Simulation summary

Task: estimate the r²SCAN+rVV10 result for rock salt ScSb (Fm-3m, No. 225) (wavelength: 633, thickness: 10).
Answer: smallest principal value of ħω_p 2.72 eV, reflectivity R(λ = 633 nm) 45 %, plasmonic quality factor −ε1/ε2 at 633 nm 0.00, L* 72, a* value 1 and b* (yellowness/blueness) 0.00